DFT results

[r2SCAN] Ca3Cu3(AsO4)4 in P21/c: K/G = 1.73, longitudinal wave velocity = 5.21 km s⁻¹, transverse elastic wave velocity vt = 2.98 km s⁻¹, mean sound speed = 3.31 km s⁻¹, Debye temperature TD = 417 K, minimum lattice thermal conductivity κ_min = 1.1 W/(m·K)